Computed values

| Compound | Space group | Case | Functional | Remark | Result | expt. |
|---|---|---|---|---|---|---|
| SnS2 | R-3m | Rh substituting for Sn (site 2 of 2), 1 in 12 | optB86b-vdW | - | net spin moment of the cell 1 μB; largest spin moment on one atom 0.156 μB | - |
| WPd12 | Im-3 | Co substituting for Pd, 1 in 24 | HSEsol | - | density of states within about 0.4 eV of the Fermi level 0.565 states/eV per atom; spin polarisation near the Fermi level -4.81 %; net spin moment of the cell 3.217 μB; largest spin moment on one atom 2.616 μB | - |
| Rb3NaBe2F8 | P-3m1 | neutral Rb vacancy (12-fold site), 28-atom cell, from the pure elements | DFT (PBEsol) | - | formation energy 6.62 eV | - |
| Nb$_3$VAs$_4$Te$_4$ | C2 | - | r2SCAN meta-GGA | - | volume 21.3 Å³/atom | - |
| RbTl$_2$F$_7$ (rubidium thallium fluoride) | Cmmm | - | DFT (PBEsol) | - | mean electronic relative permittivity 2.914; long-wavelength refractive index (mean over directions) 1.707 | - |
| PdTl$_2$Br$_6$ (palladium thallium bromide) | Fm$\bar{3}$m | - | PET-MAD-S 1.6 (machine-learned potential) | - | Poisson's ratio (Hill average) 0.292; longitudinal speed of sound in a polycrystal 2.212 km/s; transverse speed of sound in a polycrystal 1.198 km/s; elastic Debye temperature 127.8 K | - |
| ilmenite CdSnO3 | R-3 | C substituting for O, 1 in 24 | HSE06 hybrid DFT | - | substitution energy 7.73 eV | - |
| Cd2SnPbP4 | I-4 | - | PET-MAD-S 1.6 (machine-learned potential) | - | bulk modulus 59 GPa | - |
| Mn-Fe-Pt-Ni compound MnFePt$_3$Ni$_3$ | P$\bar{4}$m2 | Cr-for-Mn substitution, 1/4 substitution | DFT (PBEsol) | - | lattice constant a 3.692 Å; lattice constant c 7.443 Å; mean distance from the doped site to its 12 nearest neighbours 2.659 Å; change in volume per atom -0.113 % | - |
| MnGa$_2$S$_2$Se$_2$ | P1 | neutral Se-site vacancy (site 1 of 2), 35-atom cell, μ$_i$ = μ$_i$(pure element) | HSE06 hybrid DFT | - | formation energy 2.81 eV | - |
| Rb$_3$Cd$_2$Cl$_7$ (rubidium cadmium chloride) | I4/mmm | (1 0 0) surface plane, t$_{film}$ = 7.8 Å | HSE06 hybrid DFT | - | electron affinity 2.91 eV | - |
| LiCaAs (lithium calcium arsenide) | P4/nmm | - | DFT (PBEsol) | - | shear modulus (Hill average) 36.32 GPa; Young's modulus (Hill average) 86.61 GPa; elastic constant C11 108.0 GPa; elastic constant C12 14.63 GPa; elastic constant C13 30.04 GPa | - |
| Hf-Au compound HfAu$_5$ | C2/m | (1 0 0) surface plane, t$_{film}$ = 4.4 Å | BEEF-vdW | - | work function 4.97 eV | - |
| V$_3$Mn$_2$ReCo$_3$Pt$_3$ | P$\bar{1}$ | - | vdW-DF2 | doubtful | density of states within about 0.4 eV of the Fermi level 0.948 states/eV per atom; spin polarisation near the Fermi level -17.80 %; largest spin moment on one atom 2.802 μB | - |
| YAG (Y3Al5O12) | Ia-3d | Hf substituting for Y, 1 in 12 | AM05 | - | calculated widest gap near the Fermi level 4.125 eV; calculated gap between filled and empty levels 0.148 eV | undoped Y3Al5O12 (Ia-3d): band gap = 6.5 eV |
| Li7TaO6 | R3 | - | HISS | - | calculated widest gap near the Fermi level 6.972 eV; calculated gap between filled and empty levels 6.972 eV | - |